Q: What does r2SCAN meta-GGA give for CsNa₂AsO₄ in I4̄2m?
A: The magnetic moment is 0.0 μB/atom.

Q: What does r2SCAN+U give for MnV2O5 in Cmcm (temperature: 300) (remark: without scattering by spins)?
A: The lattice thermal conductivity in its best direction at 300 K by the Boltzmann equation in r2SCAN+U is 5.29 W/(m K), the mean lattice thermal conductivity with one isotope of each element at 300 K by the Boltzmann equation in r2SCAN+U is 4.19 W/(m K), the lattice thermal conductivity along a at 300 K by the Boltzmann equation in r2SCAN+U is 5.29 W/(m K), the lattice thermal conductivity along b at 300 K by the Boltzmann equation in r2SCAN+U is 2.97 W/(m K) and the lattice thermal conductivity along c at 300 K by the Boltzmann equation in r2SCAN+U is 4.29 W/(m K).

Task: estimate the r2SCAN meta-GGA result for Au₂TiAl in Fm3̄m.
Answer: formation energy -0.5 eV/atom

Task: estimate the r2SCAN meta-GGA result for PbLaO in P4/nmm.
Answer: formation energy -2.3 eV/atom

Q: What does harmonic phonons in HSE06 (as a correction to r2SCAN's) give for X2-scandium oxyorthosilicate in C2/c?
A: The mean phonon frequency by HSE06 is 445 cm⁻¹, the zero-point energy by HSE06 is 82.7 meV per atom, the lowest phonon among the waves that double the cell (negative if imaginary) by HSE06 is 79 cm⁻¹, the top of the phonon spectrum by HSE06 is 1054 cm⁻¹, the root-mean-square displacement of O along one axis at 0 K by HSE06 is 0.0561 Å and the mean force constant of O by HSE06 is 285 N/m.

Q: What does r2SCAN meta-GGA give for the (10-17) surface of KDyTe2 in R-3m?
A: The surface energy is 0.4 J/m2.

Q: What does r2SCAN meta-GGA give for the (100) facet of HgCd₂ in I4/mmm?
A: The surface energy is 0.5 J/m2.

Task: estimate the r2SCAN meta-GGA result for MgRh₂S₄ in Fd3̄m.
Answer: volume 18 Å³/atom

Q: What does r2SCAN meta-GGA give for HfTaAs in Pnma?
A: The shear modulus is 93 GPa and the Young's modulus is 239 GPa.

Q: What does r2SCANh give for Ti₃SnO₈ in Cmmm?
A: The volume is 11 Å³/atom.

Q: What does r2SCAN meta-GGA give for Mn2Fe3In3 in Immm?
A: The density is 7.97 g/cm³, the energy above competing phases is 179 meV/atom, the cohesive energy is 3.31 eV/atom and the states at Fermi level is 0.41 per eV per atom.

Q: What does r2SCAN meta-GGA give for La₃Pd₄ in R3̄?
A: The resistivity at 300 K of a square wire 8 nm wide in r2SCAN, with any correction for spin-orbit coupling is 71.8 μΩ cm, the Drude lifetime of the electrons at 300 K in r2SCAN, with any correction for spin-orbit coupling is 8.3 fs, the phonon-limited resistivity at 77 K by Ziman's formula in r2SCAN, with any correction for spin-orbit coupling is 20.23 μΩ cm, the plasma energy in r2SCAN, with any correction for spin-orbit coupling is 2.55 eV, the rise of the phonon-limited resistivity with temperature at 300 K in r2SCAN, with any correction for spin-orbit coupling is 0.341 % per K and the ratio of the highest to the lowest resistivity by direction is 2.45.

Q: What does r2SCAN meta-GGA give for the (010) facet of scandium sesquisulfide in Fddd?
A: The surface energy is 0.6 J/m2.

Task: estimate the r2SCAN+U result for Cs3CoBr5 in I4/mcm (remark: the magnetic order is undecided).
Answer: largest atomic moment 2.60 μB, magnetisation 0.10 T and lead of parallel spins over the best other order 0.0 meV per magnetic atom

Task: estimate the the Boltzmann equation for a metal (on r2SCAN's electron-phonon coupling, with PBEsol's spin-orbit correction) result for Rh3Sn2 in P-3m1.
Answer: mean free path of electrons at 300 K 30.2 nm, phonon-limited resistivity at 300 K 7.58 μΩ cm, resistivity at 300 K of a square wire 8 nm wide in r2SCAN, with any correction for spin-orbit coupling 23.6 μΩ cm, Drude lifetime of the electrons at 300 K in r2SCAN, with any correction for spin-orbit coupling 37.0 fs, ratio of the highest to the lowest resistivity by direction in r2SCAN, with any correction for spin-orbit coupling 1.95 and phonon-limited resistivity at 300 K along the best direction in r2SCAN, with any correction for spin-orbit coupling 6.35 μΩ cm

Q: What does r2SCAN meta-GGA give for La₂CF in R3̄m?
A: The bulk modulus is 81 GPa.